Simulation summary

We ran r²SCAN+rVV10 with HSE06 band edges on the SnSe(010) [Cmcm]/hexagonal AlN(10-10) heterojunction and found that its valence offset (film less substrate) is 2.32 eV and its conduction offset (film less substrate) is -2.84 eV.